Simulation summary

Si on Ga's site near the interface of amorphous Al2O3 on β-Ga2O3(-201), β-Ga2O3, d = 2.3 Å from interface 1 by DFT (r2SCAN) (remark: one site in one model; shallow levels aren't counted) => stable charge across the gap of β-Ga2O3 1 e